First-principles data

G0W0@ωB97X-D3(BJ)//ωB97X-D3(BJ) predicts that gaseous Ru(O2CH)2 (name: bis(formato)ruthenium) (remark: not checked against measurements) has a binding energy of occupied level 13 counted down from the HOMO, degenerate levels counted once of 16.5 eV, a binding energy of occupied level 14 counted down from the HOMO, degenerate levels counted once of 16.9 eV, a binding energy of occupied level 15 counted down from the HOMO, degenerate levels counted once of 17.4 eV, a binding energy of occupied level 16 counted down from the HOMO, degenerate levels counted once of 20.6 eV, a binding energy of occupied level 17 counted down from the HOMO, degenerate levels counted once of 20.8 eV and a binding energy of occupied level 18 counted down from the HOMO, degenerate levels counted once of 30.9 eV. r2SCAN gives Nb on Hf's site next to Si on Hf's site in monoclinic HfO2 (P21/c) (charge +1, atom: Nb with 7 O at 1.94 to 2.25 Å, part of the defect) a ground-state q_Bader(Nb) of 2.84 e. r2SCAN gives a Ta atom occupying a Ga lattice site in CuAu-I ordered In0.5Ga0.5As (overall spin moment 0 μB when the defect charge is +2, 1 μB when it is +1) (remark: such values missed their lab check) a relaxation energy in charge state +2, from the equilibrium geometry of charge state +1 of 0.11 eV, a mean number of phonons emitted (Huang–Rhys factor) on relaxing in charge state +2 from the charge +1 geometry of 5.2, an effective phonon energy at charge +2, +2/+1 configuration coordinate of 19 meV, a relaxation energy in charge state +1, from the equilibrium geometry of charge state +2 of 0.11 eV, a mean number of phonons emitted (Huang–Rhys factor) on relaxing in charge state +1 from the charge +2 geometry of 5.2 and an effective phonon energy at charge +1, +2/+1 configuration coordinate of 20 meV. binary-encounter-Bethe (BEB) theory on G0W0 levels//ωB97X-D3(BJ) predicts that gaseous IrO4 (name: iridium tetroxide) (remark: not checked against measurements) has a total electron impact ionisation cross-section at 100 eV of 10.5 Å², a total electron impact ionisation cross-section at 200 eV of 9.16 Å², a total electron impact ionisation cross-section at 500 eV of 5.83 Å² and a total electron impact ionisation cross-section at 1000 eV of 3.65 Å². rev-vdW-DF2 predicts that an ordered monolayer of the sulfonic acid C4H10O3S (R-SO3H → RSO3* + ½ H2, R = butyl) on bare (111)-oriented platinum surface (packing density 3.75 molecules/nm², 1 per supercell) (remark: not checked against measurements) has a per-molecule reaction energy ΔEr (from the uncoated surface and gaseous reactant, ΔEr < 0 favorable) of -0.72 eV, a reaction energy per unit area relative to the uncoated surface and gas-phase molecules (negative = favorable) of -2.7 eV/nm² and a work function Φ of the uncoated substrate of 5.99 eV. r2SCAN+rVV10 gives the etch step *GaCl + HF(g) → *GaCl-F + H (on 1 N) (HF splitting its H-F bond) on GaN(0001) with three Cl for every four top Ga atoms (bonded neighbors of one Ga in the initial state: N (1.94 Å), N (1.95 Å), N (1.97 Å), Cl (2.17 Å), lateral cell area 1.05 nm²) (remark: the polar slab has an unscreened field; the saddle covers only a later part of the step) a Bader charge of the reacting N atom at the transition state of -1.69 e, a Bader charge of the reacting Ga atom at the transition state of 1.77 e, a Bader charge of the reacting F atom at the transition state of -0.71 e and a Bader charge of the reacting H atom at the transition state of 0.59 e. r2SCAN gives a defect pair of a Te atom occupying an As lattice site and a Cu atom occupying a Ga lattice site in zinc blende gallium monoarsenide (F-43m) (charge -1, atom: Cu with 3 As at 2.34 Å and 1 Te at 2.56 Å, part of the defect) a ground-state q_Bader(Cu) of 0.17 e. PBEsol predicts that zinc blende ZnS with Cd on 50% of the cation sites (stress-free, one quasi-random Zn24Cd24S48 cell) (remark: not checked against measurements) has a unit-cell parameter a of 5.586 Å. ωB97X-D3(BJ) predicts that the gas-phase protolysis Pt(MeCp)(CH3)2(OH) + H2O → Pt(MeCp)(CH3)(OH)2 + CH4 has a Pt–C interatomic distance for the bond that reacts in the first reactant of 2.05 Å, a Pt–C Mayer bond order in the first reactant (reacting bond) of 0.95, a Hirshfeld charge q_Pt in reactant 1 of 0.54 e, a d(H–O) of the reacting bond in the second reactant of 0.96 Å and a Mayer bond index for the H-O bond that reacts in the second reactant of 1.00. r2SCAN+rVV10 on rescaled rev-vdW-DF2 geometries gives Ir in place of one Ti atom 4.6 Å below the Si/Ti-terminated C54-TiSi2(131) surface (axes a < b < c) (remark: the same calculation in rev-vdW-DF2 missed its lab check on pure metals) an Ir-for-Ti substitution energy vs. solid iridium and titanium of 0.47 eV. DD-r2SCAN + one-dimensional multiphonon theory with HSE06 coupling gives a defect pair of an O-site vacancy and a La atom occupying a Zr lattice site in ordered Hf0.5Zr0.5O2 (Pc) (O position, neighbour shell 1 Hf + 2 Zr averaging 2.11 Å, spin moment 1 μB at q = +2, 0 μB at q = +1) (remark: the host also self-traps holes; from an extrapolated curve; such values missed their lab check badly, and real capture can be far faster) a hole-capture cross section of the +1 charge state at 300 K, direct multiphonon process of 2.3e-16 cm². r2SCAN+rVV10 predicts that the band of the skeletal bend at CH bonded to two C and Ru (mixed with the Ru-C stretch of CH bonded to two C and Ru; the lower in wavenumber of 2 such; one mode per cell) at the reacting site after the step C5H5* → C5H4* + H* (earlier: Cp is adsorbed alone) on Ru(0001) with no preadsorbed species (1.0 nm² surface cell) (remark: such values missed their lab check in r2SCAN+rVV10; the product may have lower forms) has a harmonic vibrational frequency of 621 1/cm and a harmonic vibrational frequency upon H-to-D isotopic substitution of 568 1/cm. ωB97X-D3(BJ) predicts that the gas-phase TS for protolytic formation of BI2CH3 from BI(CH3)2 and HI with release of CH4 (along the singlet reaction coordinate) has a length of the B-C bond being cleaved of 1.71 Å, an order of the breaking boron-carbon bond from Mayer analysis of 0.85, a length of the H-I bond being cleaved of 1.86 Å, an order of the breaking hydrogen-iodine bond from Mayer analysis of 0.47, a forming B–I bond length of 2.50 Å and a B–I Mayer bond order (forming bond) of 0.61. r2SCAN molecular dynamics predicts that the recoil ejection of TiF from the surface of bare TiN(100) + 1.4 F/nm² (T = 0 K, supercell area 0.71 nm², one trajectory following a 8.762 eV outward normal recoil of the whole TiF species, with its Ti atom 1.83 Å deeper than the topmost atom and 5 Ti–N bonds to the surface) has a TiF center-of-mass kinetic energy along the surface normal at 10.25 fs of 8.03 eV, a TiF center-of-mass kinetic energy along the surface normal at 22 fs of 6.09 eV, a TiF center-of-mass kinetic energy along the surface normal at 35.47 fs of 3.82 eV, a TiF center-of-mass kinetic energy along the surface normal at 51.57 fs of 2.22 eV, a TiF center-of-mass kinetic energy along the surface normal at 74.03 fs of 1.31 eV and a TiF center-of-mass kinetic energy along the surface normal at 104.9 fs of 0.63 eV. r2SCAN on HSE06 geometries gives a defect pair of a Ti atom occupying a Zr lattice site and a N atom occupying an O lattice site in monoclinic zirconium(IV) oxide (P21/c) (charge 0, spin 1/2, on the O site with 3 Zr at a mean 2.09 Å, about C1 symmetry, nucleus: O with 3 Zr at 2.14 to 2.23 Å and 1 Ti at 2.35 Å, 2.91 Å from the atom with the most spin) (remark: this charge is never the stable one; in a test radical the isotropic part was over 25% off the all-electron value) a ¹⁷O isotropic hyperfine coupling constant of -9.06 MHz and a ¹⁷O anisotropic HFCC A_aniso (A∥ = A_iso + 2A_aniso) of -3.33 MHz. transition-state theory on RPBE with r2SCAN+rVV10's prefactor gives one Sn adatom at the A step of Zn(0001), the step with a square microfacet (remark: the same calculation in r2SCAN+rVV10 missed its lab check on barriers) a rate constant k(25 °C) per path for descent of the step by hopping of 7.6e+10 s⁻¹. r2SCAN predicts that an O atom (bonded to 1 Ga and 2 Zn; 2.28 Å from the defect) at interstitial H (charge -1; as a hydroxyl; nearest metals Ga at 2.4 Å, Ga at 2.5 Å, Ga at 2.5 Å, Ga at 2.7 Å and Ga at 2.9 Å) in amorphous Ga-Zn-O with Ga:Zn = 5:1 (remark: not checked against measurements; a learned potential made the glass; metals trap two of the electrons; includes a lasting rearrangement of the glass; without the cell's charged background, about 0.2 eV higher per unit of positive charge; with the core hole its sign may differ) has an initial-state chemical shift of the O 1s binding energy from its mean in the defect-free film of -0.58 eV and an initial-state O 1s core-level binding energy shift relative to the same atom in the defect-free structure of -0.16 eV. HSE06 predicts that polar o-Hf0.5Zr0.5O2 co-doped with cation-site Y (3.12%) and anion-site F (1.56%) (zero external stress, one Zr16Hf15YO63F SQS supercell, one domain, index 1 for the long axis and 3 for the polar axis, pointing along P relative to fluorite) (remark: not checked against measurements) has an e33 of -1.31 C m⁻², an e31 of -1.88 C m⁻², an e32 of -1.56 C m⁻², an e15 of -0.31 C m⁻² and an e24 of 0.58 C m⁻². ωB97X-D3(BJ) predicts that the transition state for gas-phase ligand exchange between ReF6 and SiH2Cl2 to give ReHF5 and SiHCl2F (doublet pathway) has a forming Si–F bond length of 2.21 Å and a Si–F Mayer bond order (forming bond) of 0.24. PW6B95-D3(BJ)//ωB97X-D3(BJ) gives the pre-reaction complex of the gas-phase ligand exchange WO(CH3)F3 + Al(CH3)3 → WO(CH3)2F2 + Al(CH3)2F (singlet state) (remark: not checked against measurements) an enthalpy at 298 K with respect to the infinitely separated reactants of -40.0 kJ/mol. HSE06 on r2SCAN+rVV10 geometries predicts that the polar Pca2₁ phase of ZrO2 with 12.5 cat.% Sc and 6.25 cat.% W (stress-free, single Zr26Sc4W2O64 special quasirandom structure, collective polarization reversal through the nonpolar tetragonal intermediate) has a computed electronic band gap (at the transition state) of 3.98 eV. r2SCAN predicts that an O atom (bonded to 3 In and 1 Zn; 3.33 Å from the defect) at an O vacancy holding two H (charge +2; as one H on metal and a hydroxyl; the missing O was bonded to 3 In and 1 Ga; nearest metals Ga at 1.8 Å, In at 2.2 Å, In at 2.5 Å, In at 2.8 Å and In at 3.6 Å) in In-Ga-Zn oxide (amorphous, 10:1:1 metal atomic ratio) (remark: such values missed their lab check; a learned potential made the glass; includes a lasting rearrangement of the glass) has a ¹⁷O QCC (C_Q) of 1.81 MHz and an EFG asymmetry parameter η of 0.36. r2SCAN on HSE06 geometries gives a defect pair of an interstitial Na atom and a C atom occupying an O lattice site in low quartz (silicon(IV) oxide) (charge 0, spin 1/2, about C1 symmetry, nucleus: C with 3 Si at 1.82 to 1.85 Å, part of the defect and with the most spin) a Voronoi atomic spin population ρ of 0.814 electrons. r2SCAN gives a Ga atom (bonded to 4 O; 3.32 Å from the defect) at interstitial H (charge -1; as a hydroxyl; nearest metals Ga at 2.4 Å, Ga at 2.7 Å, In at 2.8 Å, In at 3.0 Å and Ga at 3.1 Å) in In-Ga-Zn oxide (amorphous, 1:4:1 metal atomic ratio) (remark: not checked against measurements; a learned potential made the glass; metals trap two of the electrons, and in HSE06 such forms are almost never as stable as charge +1; without the cell's charged background, about 0.2 eV higher per unit of positive charge; with the core hole its sign may differ) an initial-state chemical shift of the Ga 1s binding energy from its mean in the defect-free film of -0.06 eV and an initial-state Ga 1s core-level binding energy shift relative to the same atom in the defect-free structure of -0.01 eV.